Formula; Case; Method; Remark; Bader atomic charge Q of the attacked lanthanum centre [e]; net atomic charge of the leaving O from Bader analysis [e]; Bader charge of the nitrogen from the molecule [e]; Transferred-H Bader charge [e]
a-LaAlO3; reaction La-O + NH3 → La-NH2 + H-O of one molecule with one La-O bond, at one 2.37 Å bond picked for a low product, with the attacked La bonded to 6 O, and the leaving O to 4 La at angles of 96°, 115° and 138° to the bond, in the product; r2SCAN+rVV10; "a learned potential made the glass; other bonds change too; the attacked bond doesn't fully break"; 2.14; -1.36; -1.56; 0.59